Crystal & System & Theory & Remark & Result \\
\hline
underdense amorphous InGaZnO$_4$ of density 5.53 g/cm³ & In atom (neighbours O at 2.06, 2.07, 2.10, 2.16 and 2.21 Å; nearest metal Ga at 2.99 Å; 2.66 Å from the defect) at an O vacancy (charge +1; the missing O was bonded to 2 In, 1 Ga and 1 Zn; nearest metals Zn at 1.7 Å, Ga at 1.9 Å, In at 2.3 Å, In at 2.7 Å and Zn at 3.8 Å) & HSE06 on r2SCAN geometries & a learned potential made the glass; this form is never the stable one in HSE06 & s-channel spin population in the atom's projector augmented-wave sphere -0.001 electrons; p-electron spin moment of the atom within its PAW sphere -0.001 electrons; d contribution to the atomic spin moment inside the PAW sphere 0.004 electrons \\
the reaction Al(CH3)3(g) → 1/4 Al4C3(s) + 9/4 CH4(g) & - & rev-vdW-DF2 & this method missed its lab check, putting depositions too far uphill & reaction energy from total electronic energies -1.58 eV; reaction free energy at 200 °C with each gas at 1 bar -1.92 eV; reaction free energy at 300 °C with each gas at 1 bar -1.98 eV; reaction free energy at 400 °C with each gas at 1 bar -2.05 eV \\
gas-phase reaction YCp2(OH) → YCp2 + OH & - & a collision-limit estimate on r2SCAN-D4//PBE0-D3(BJ) & not checked against measurements & log10 of an upper bound on the high-pressure rate constant in s⁻¹ at 200 °C -39.9; log10 of an upper bound on the high-pressure rate constant in s⁻¹ at 300 °C -29.9; log10 of an upper bound on the high-pressure rate constant in s⁻¹ at 400 °C -23.0 \\
Zn(C$_2$H$_5$)$_2$F on Mo(110) & - & rev-vdW-DF2 & a bond is so stretched that an adsorbate may be little more than its pieces; some starts fell apart, so it may be short-lived & Bader charge on the adsorbate (net) -0.92 e; work function shift on adsorption at 1 adsorbate per 1.12 nm² -0.58 eV; maximum harmonic vibrational wavenumber of the adsorbate 2997 cm^-1 \\